Within CHGNet 0.3.0 (machine-learned potential), VGaF6 [R-3] is found to have an incompressibility of 24 GPa.
InGa5As6 [P3m1] was studied in MACE-MPA-0+D3(BJ) (machine-learned potential), where its incompressibility equals 68 GPa.
Within PET-MAD-S 1.6 (machine-learned potential), K2AuBr3Cl [Amm2] is found to have an incompressibility of 14 GPa.
Ge2AsP [I41md] was studied in HSE, where its incompressibility equals 79 GPa.
Within HSE06+D3(BJ), HfZr3S8 [Pm] is found to have an incompressibility of 46 GPa.
Ta5Co [C2/m] was studied in GGA-PBEsol, where its incompressibility equals 218 GPa.
Mo6RuAg [Pm-3] was studied in GGA-PBEsol, where its incompressibility equals 263 GPa.
Within DFT-LDA, MgZnSe2 [R-3m] is found to have an incompressibility of 78 GPa.
SrCuCl4 [I4/mcm] was studied in GGA-PBEsol (remark: not the ground state), where its incompressibility equals 39 GPa.
CaMg3H4N4 [P2] was studied in AM05, where its incompressibility equals 71 GPa.
Within GGA-PBEsol, RbPN2 [Fd-3m] is found to have an incompressibility of 175 GPa.
V2CN [Amm2] was studied in GGA-PBEsol, where its incompressibility equals 288 GPa.
CuAlSnS4 [I-4] was studied in GGA-PBEsol, where its incompressibility equals 43 GPa.
BaSrPtI [P21/m] was studied in GGA-PBEsol, where its incompressibility equals 31 GPa.
YAgS2 [P212121] was studied in GGA-PBEsol, where its incompressibility equals 71 GPa.
Within PET-OMAD-S (machine-learned potential), Mg7S2Se3Te2 [R3m] is found to have an incompressibility of 43 GPa.